Calculated properties

Zr2Fe2Ni5(001) surface (C2/m, monoclinic) / r²SCAN / γ_surf: 2.16 J/m^2
Bi3SbSe6(10-1) surface (P2_1/m, monoclinic) / r2SCAN+rVV10 / γ_surf: 0.32 J/m^2
B1 lanthanum monoselenide(100) surface / r²SCAN / γ_surf: 0.54 J/m^2
Ca2LaRuO6(010) surface (Pc, monoclinic) / r²SCAN / γ_surf: 1.14 J/m^2
YNi4Cu8 (I4/mmm), (111) surface, no spin / r²SCAN / γ_surf: 1.79 J/m^2
Nb4NiGe(110) surface (I422, tetragonal), NM calculation / r²SCAN / γ_surf: 2.60 J/m^2
BaSi2B2O8(100) surface (Pnma, orthorhombic) / r²SCAN / γ_surf: 0.63 J/m^2
Cu2InAlSe4(110) surface (I-4, tetragonal) / r2SCAN+rVV10 / γ_surf: 0.69 J/m^2
NiPdF6(0001) surface (R-3, rhombohedral) / r2SCAN+U / γ_surf: 0.74 J/m^2
KNbAs2O8 (P21/c), (001) surface / r²SCAN / γ_surf: 0.29 J/m^2
Sc5Se5S(20-1) surface (C2/m, monoclinic) / r²SCAN / γ_surf: 0.57 J/m^2
Sr3CrS5 (P63/mcm), (10-11) surface / r²SCAN (remark: perhaps lowered by a distortion) / γ_surf: 0.65 J/m^2
gadolinium sesquitelluride(100) surface (Pnma, orthorhombic) / r²SCAN / γ_surf: 0.45 J/m^2
GeO2 (I-42d), (100) surface / r²SCAN (remark: perhaps lowered by a distortion) / γ_surf: 0.80 J/m^2
CaAg2Ge2(110) surface (I4/mmm, tetragonal) / r²SCAN / γ_surf: 0.90 J/m^2
lonsdaleite elemental silicon(10-13) surface / r²SCAN / γ_surf: 1.58 J/m^2; vs lab value: Si (Fd-3m): surface energy 1.23 J/m² ({111} implied)
Ti2NbSn(111) surface (Fm-3m, cubic) / GGA-PBEsol / γ_surf: 2.16 J/m^2
forsterite (dimagnesium silicate) (Pnma, orthorhombic), (121) slab / r²SCAN / γ_surf: 1.53 J/m^2
AgMg2GaS4(110) surface (Pmn2_1, orthorhombic) / r²SCAN / γ_surf: 0.48 J/m^2
HfNiAl(11-21) surface (P-62m, hexagonal), NM calculation / r²SCAN / γ_surf: 2.09 J/m^2
Cu2ZnSiTe2S2(101) surface (C2, monoclinic) / r2SCAN+rVV10 / γ_surf: 0.57 J/m^2
Ba5Nb2O10(100) surface (Cmc2_1, orthorhombic) / r²SCAN / γ_surf: 0.67 J/m^2
MgCd3Se4(110) surface (P-43m, cubic) / r2SCAN+rVV10 / γ_surf: 0.52 J/m^2
Mn3Fe(114) surface (Immm, orthorhombic) / r²SCAN / γ_surf: 2.17 J/m^2
Na5AsS4Br2(001) surface (Amm2, orthorhombic) / r2SCAN+rVV10 / γ_surf: 0.35 J/m^2
Na2ZrTeO6(010) surface (P2_1/c, monoclinic) / r²SCAN / γ_surf: 1.45 J/m^2
MgAl10O16(10-1) surface (Cm, monoclinic) / r²SCAN / γ_surf: 1.43 J/m^2
NaInTe2(110) surface (I4/mcm, tetragonal) / r²SCAN / γ_surf: 0.15 J/m^2
TmPd2Si(110) surface (Pnma, orthorhombic) / r²SCAN / γ_surf: 1.48 J/m^2
β-wolfram(210) surface / r²SCAN / γ_surf: 3.71 J/m^2; vs lab value: W (Im-3m): mean surface energy 2.8 J/m² (solid-vapor surface)
ScPt2(116) surface (I4_1/amd, tetragonal) / r²SCAN / γ_surf: 1.75 J/m^2
Tl2HfSeS2 (P21/m), (10-1) surface / r2SCAN+rVV10 / γ_surf: 0.26 J/m^2